First-principles data

[GGA-PBEsol] LiZnSi in F-43m: density = 3.45 g/cm³, states at Fermi level = 0.37 per eV per atom